Calculated properties

| Crystal | Case | Method | Remark | Result |
|---|---|---|---|---|
| adsorbate-free Ir(111) | O atom (in C2CoNO3; bonded to C; O-C 1.14 Å) of reacted Co(CO)3(NO) (split into C2CoNO3 (on Ir) and CO (on Ir)), coverage 0.98 × 10¹⁴ cm⁻² | r2SCAN ΔSCF on r2SCAN+rVV10 geometries | its lab check passed, but had no case like this; other products may be lower; a charge-transfer final state, so the main line may lie higher | binding energy of the O 1s photoemission line (zero at the Fermi level, calibrated using one measured line) 532.17 eV |
| Al2O3(1-102) (α phase), fluorinated, with 8.2/nm² terminal and 8.2/nm² bridging F | surface O atom (bonded to 3 Al; 2.5 Å below the adsorbate-free surface's top heavy atom; one of 2 alike) beside reacted HfCl4 (split into Cl3Hf (on F) and Cl (on Al)), coverage 0.82 × 10¹⁴ cm⁻² | HSE06 ΔSCF on r2SCAN+rVV10 geometries | its lab check passed, but had no case like this; the surface is metastable, as it has a lower form; other products may be lower | BE(O 1s) relative to E_vac of the surface prior to adsorption (single-line experimental calibration) 540.41 eV; O 1s relative binding energy (substrate line set to zero) -0.79 eV |
| H-terminated Si(111) (one H per top-layer Si atom) | O atom (in ClOS; bonded to S, and to Si of the surface) of reacted SOCl2 (split into ClOS (on Si) and Cl (on Si)), coverage 0.87 × 10¹⁴ cm⁻² | PBEsol ΔSCF on r2SCAN+rVV10 geometries | its lab check passed, but had no case like this; other products may be lower | BE(O 1s) relative to E_vac of the surface prior to adsorption (single-line experimental calibration) 536.78 eV |
| hydroxylated (111) surface of bixbyite-type In2O3 with a bridging OH coverage of 3.4 nm⁻² | surface O atom (bonded to 3 In, and to In of the adsorbate; 0.4 Å below the adsorbate-free surface's top heavy atom) beside the adsorbed product of the step O-InMe2* + H2O → O-InMe(OH)* + CH4 (earlier: InMe3 binds at O-H and loses Me as CH4), coverage 0.56 × 10¹⁴ cm⁻² | HSE06 ΔSCF on r2SCAN+rVV10 geometries | its lab check passed, but had no case like this; the product may have lower forms | BE(O 1s) relative to E_vac of the surface prior to adsorption (single-line experimental calibration) 534.19 eV; O 1s relative binding energy (substrate line set to zero) 0.36 eV |
| hydroxylated (111) surface of bixbyite-type Y2O3 with a bridging OH coverage of 3.1 nm⁻² | surface O atom (bonded to H and 3 Y; 0.6 Å below the adsorbate-free surface's top heavy atom) beside reacted acetic acid (split into C2H3O2 (on Y) and H (on O)), coverage 0.52 × 10¹⁴ cm⁻² | PBEsol ΔSCF on r2SCAN+rVV10 geometries | its lab check passed, but had no case like this; other products may be lower | BE(O 1s) relative to E_vac of the surface prior to adsorption (single-line experimental calibration) 535.77 eV; O 1s relative binding energy (substrate line set to zero) 2.62 eV |
| bare Rh(111) | O atom (in C3NiO3; bonded to C; O-C 1.14 Å) of the adsorbed product of the step Ni(CO)4 → Ni(CO)3* + CO*, coverage 1.01 per nm² | PBEsol ΔSCF on r2SCAN+rVV10 geometries | its lab check passed, but had no case like this; the product may have lower forms; a charge-transfer final state, so the main line may lie higher | binding energy of the O 1s photoemission line (zero at the Fermi level, calibrated using one measured line) 532.58 eV |
| amorphous HfO2 bearing 6.7 OH groups per square nanometer | surface O atom (bonded to 2 Hf, and to C of the adsorbate; 2.3 Å below the adsorbate-free surface's top heavy atom) beside intact adsorbed CF2, coverage 0.84 × 10¹⁴ cm⁻² | HSE06 ΔSCF on r2SCAN+rVV10 geometries | its lab check passed, but had no case like this; one small patch, and a learned potential made the glass; partly dissociated, with a bond stretched by over 18%; at best metastable, as a reacted form is lower; a bond of the surface opens | BE(O 1s) relative to E_vac of the surface prior to adsorption (single-line experimental calibration) 536.12 eV; O 1s relative binding energy (substrate line set to zero) 1.77 eV |
| hydroxylated α-quartz SiO2(10-10) with 7.6 vicinal silanol groups per nm² | surface O atom (bonded to H and Si, and to Zr of the adsorbate; donating an H bond to O; level with the adsorbate-free surface's top heavy atom) beside intact adsorbed ZrCl4, coverage 0.76 × 10¹⁴ cm⁻² | r2SCAN ΔSCF on r2SCAN+rVV10 geometries | its lab check passed, but had no case like this | BE(O 1s) relative to E_vac of the surface prior to adsorption (single-line experimental calibration) 538.72 eV; O 1s relative binding energy (substrate line set to zero) 0.60 eV; O 1s core-level shift excluding final-state screening, relative to the same line of the substrate 0.69 eV; final-state relaxation term in BE(O 1s) − BE(substrate O 1s) -0.09 eV |
| bare (10-10) facet of hexagonal wurtzite ZnO | surface O atom (bonded to 3 Zn, and to Al of the adsorbate; 0.1 Å above the adsorbate-free surface's top heavy atom; one of 2 alike) beside the adsorbed product of the step AlMe3 → AlMe2* + Me*, coverage 0.75 × 10¹⁴ cm⁻² | PBEsol ΔSCF on r2SCAN+rVV10 geometries | its lab check passed, but had no case like this; the product may have lower forms | BE(O 1s) relative to E_vac of the surface prior to adsorption (single-line experimental calibration) 535.57 eV; O 1s relative binding energy (substrate line set to zero) -0.05 eV |
| bare monoclinic ZrO2(001) | surface O atom (bonded to H and 2 Zr; donating an H bond to O; 0.1 Å above the adsorbate-free surface's top heavy atom) beside reacted EtOH (split into C2H5O (on Zr) and H (on O)), coverage 0.93 per nm² | HSE06 ΔSCF on r2SCAN+rVV10 geometries | its lab check passed, but had no case like this; the surface is metastable, as it has a lower form; other products may be lower | BE(O 1s) relative to E_vac of the surface prior to adsorption (single-line experimental calibration) 537.08 eV; O 1s relative binding energy (substrate line set to zero) 1.40 eV |
| adsorbate-free Al(111) | O atom (bonded to 3 Al of the surface) of reacted RuO4 (split into O3Ru (on Al) and O (on Al)), coverage 0.91 × 10¹⁴ cm⁻² | r2SCAN ΔSCF on r2SCAN+rVV10 geometries | its lab check passed, but had no case like this; other products may be lower | binding energy of the O 1s photoemission line (zero at the Fermi level, calibrated using one measured line) 531.11 eV |
| clean (001) face of TiSi2 in the C54 structure | O atom (bonded to C, and to Si and Ti of the surface) of intact adsorbed HCHO, coverage 0.64 × 10¹⁴ cm⁻² | PBEsol ΔSCF on r2SCAN+rVV10 geometries | its lab check passed, but had no case like this; the thin slab distorts; the surface is metastable, as it has a lower form | binding energy of the O 1s photoemission line (zero at the Fermi level, calibrated using one measured line) 532.08 eV |
| hydroxylated h-La2O3(0001) with 10.0 OH nm⁻² | surface O atom (bonded to H and 2 La, and to Ta of the adsorbate; donating an H bond to O; 0.1 Å above the adsorbate-free surface's top heavy atom) beside the adsorbed product of the step O-H* + Ta(NMe2)5 → O-Ta(NMe2)4* + HNMe2, coverage 0.83 × 10¹⁴ cm⁻² | PBEsol ΔSCF on r2SCAN+rVV10 geometries | its lab check passed, but had no case like this; one of several forms of this termination; the surface is metastable, as it has a lower form; the product may have lower forms; a little less sure, as it converged slowly | BE(O 1s) relative to E_vac of the surface prior to adsorption (single-line experimental calibration) 534.63 eV |
| hydroxylated β-Ga2O3(010), with 5.8 terminal OH and 5.8 bridging OH per nm² | O atom (in CHO2; bonded to C; accepting an H bond from O) of reacted HCOOH (split into CHO2 (on Ga) and H (on O)), coverage 0.73 per nm² | PBEsol ΔSCF on r2SCAN+rVV10 geometries | its lab check passed, but had no case like this; other products may be lower | BE(O 1s) relative to E_vac of the surface prior to adsorption (single-line experimental calibration) 537.17 eV; O 1s relative binding energy (substrate line set to zero) 1.39 eV |
| amorphous Ta2O5 with 4.7 OH per nm² | surface O atom (bonded to 2 Ta, and to Zr of the adsorbate; 1.6 Å below the adsorbate-free surface's top heavy atom) beside the adsorbed product of the step O-H* + Zr(NEtMe)4 → O-Zr(NEtMe)3* + HNEtMe, coverage 0.79 per nm² | r2SCAN ΔSCF on r2SCAN+rVV10 geometries | its lab check passed, but had no case like this; one small patch, and a learned potential made the glass; the surface is metastable, as it has a lower form; the product may have lower forms | BE(O 1s) relative to E_vac of the surface prior to adsorption (single-line experimental calibration) 534.97 eV; O 1s relative binding energy (substrate line set to zero) -0.26 eV; O 1s core-level shift excluding final-state screening, relative to the same line of the substrate -0.23 eV; final-state relaxation term in BE(O 1s) − BE(substrate O 1s) -0.03 eV |
| Ru(0001) with a quarter monolayer of atomic oxygen adsorbed at hcp hollows in a (2×2) arrangement | O atom (bonded to C; one of 3 alike) of intact adsorbed Cr(CO)6, coverage 0.99 × 10¹⁴ cm⁻² | r2SCAN ΔSCF on r2SCAN+rVV10 geometries | its lab check passed, but had no case like this; at best metastable, as a reacted form is lower | binding energy of the O 1s photoemission line (zero at the Fermi level, calibrated using one measured line) 532.94 eV |
| amorphous Si2N2O with 1.7 NH2, 3.4 OH and 3.4 NH per nm² | surface O atom (bonded to H and Si, and to Ga of the adsorbate; donating an H bond to N; 0.9 Å below the adsorbate-free surface's top heavy atom) beside intact adsorbed GaMe3, coverage 0.85 per nm² | r2SCAN ΔSCF on r2SCAN+rVV10 geometries | its lab check passed, but had no case like this; one small patch, and a learned potential made the glass; the surface is metastable, as it has a lower form | BE(O 1s) relative to E_vac of the surface prior to adsorption (single-line experimental calibration) 537.38 eV; O 1s relative binding energy (substrate line set to zero) 1.03 eV; O 1s core-level shift excluding final-state screening, relative to the same line of the substrate 0.68 eV; final-state relaxation term in BE(O 1s) − BE(substrate O 1s) 0.35 eV |
| clean InP(110) slab | O atom (bonded to O, and to P of the surface) of intact adsorbed O2, coverage 0.68 × 10¹⁴ cm⁻² | PBEsol ΔSCF on r2SCAN+rVV10 geometries | its lab check passed, but had no case like this; a bond of the surface opens; less sure, as electrons probably drifted into a level that the hole pulls down | BE(O 1s) relative to E_vac of the surface prior to adsorption (single-line experimental calibration) 537.00 eV |
| amorphous InGaZnO4 bearing 6.9 OH groups per square nanometer | O atom (in F4HMoO; bonded to H and Mo, and to Ga of the surface) of the adsorbed product of the step O-MoF5* + H2O → O-MoF4(OH)* + HF (earlier: MoF6 binds at O-H and loses F as HF), coverage 0.86 × 10¹⁴ cm⁻² | HSE06 ΔSCF on r2SCAN+rVV10 geometries | its lab check passed, but had no case like this; one small patch, and a learned potential made the glass; the surface is metastable, as it has a lower form; the product may have lower forms | BE(O 1s) relative to E_vac of the surface prior to adsorption (single-line experimental calibration) 537.52 eV; O 1s relative binding energy (substrate line set to zero) 2.99 eV |
| 4H-SiC(0001), with one OH on each top Si atom | surface O atom (bonded to H and Si, and to Zr of the adsorbate; donating an H bond to O; 0.1 Å above the adsorbate-free surface's top heavy atom) beside intact adsorbed Zr(NMe2)4, coverage 1.02 per nm² | r2SCAN ΔSCF on r2SCAN+rVV10 geometries | its lab check passed, but had no case like this; an idealized termination; at best metastable, as a reacted form is lower | BE(O 1s) relative to E_vac of the surface prior to adsorption (single-line experimental calibration) 536.86 eV |
| hydroxylated (001) face of anatase-phase TiO2 bearing 4.7 terminal OH groups per square nanometer | surface O atom (bonded to 2 Ti, and to Si of the adsorbate; 0.9 Å below the adsorbate-free surface's top heavy atom) beside intact adsorbed SiH2Cl2, coverage 0.78 × 10¹⁴ cm⁻² | PBEsol ΔSCF on r2SCAN+rVV10 geometries | its lab check passed, but had no case like this; the real surface's full reconstruction is left out; partly dissociated, with a bond stretched by over 18% | BE(O 1s) relative to E_vac of the surface prior to adsorption (single-line experimental calibration) 536.82 eV; O 1s relative binding energy (substrate line set to zero) 1.13 eV |
| adsorbate-free Cu(111) | O atom (bonded to H and C; donating an H bond to O) of intact adsorbed 2,2,6,6-tetramethyl-3,5-heptanedione (enol), coverage 0.67 × 10¹⁴ cm⁻² | RPBE ΔSCF on r2SCAN+rVV10 geometries | its lab check passed, but had no case like this | binding energy of the O 1s photoemission line (zero at the Fermi level, calibrated using one measured line) 532.81 eV |
| orthorhombic Hf0.5Zr0.5O2 between TiN(111) electrodes | O atom (bonded to 1 Zr at 2.02 Å and 3 Ti at 2.07 to 2.12 Å; 2.9 Å from the defect's centre; 1.1 Å outside the electrode's outer plane that the polarization points towards) at Cl on O's site (1.6 Å into the orthorhombic Hf0.5Zr0.5O2 from the electrode's outer plane that the polarization points towards) in a stack | r2SCAN ΔSCF | atoms' shifts narrowly missed their lab check; one small model of the interface; includes a wider rearrangement of the stack; atoms move off their sites; the stack's own moments are left out; the oxide's binding energies are probably too high | O 1s CEBE (zero at E_F, scale calibrated to one measured line) 531.31 eV |